First-principles data

## GaAs (F-43m), Bi substituting for As at the (110) antiphase boundary, after in-plane rigid-body translation from the ideal configuration, in the 0 charge state
r2SCAN (VASP) results
Q_Bader(Bi), site nearest the fault plane: -0.1 e
distance from Bi on the site closest to the fault plane to its nearest Ga neighbor: 2.665 Å
distance of the Bi atom from its nominal position when occupying the site nearest the fault plane: 0.06 Å
Bader charge of Bi far from the fault: -0.3 e
shortest Bi–Ga bond length far from the fault: 2.635 Å
off-site shift Δr(Bi) at a site remote from the fault: 0.01 Å

## additional bismuth atom in the amorphous Ti42C17N41 matrix, largest-void insertion with ionic relaxation, mean of the per-site values
r²SCAN results
remark: a learned potential made the glass
net atomic charge of Bi from Bader analysis, saddle point of the easiest hop: 0.39 e
VB(Bi) at the TS of the lowest-Ea hop: 27.1 Å³
magnetic moment of Bi at the saddle point of the lowest-barrier hop: 0.0 μB
distance from Bi to its nearest atom at the easiest hop's saddle: 2.36 Å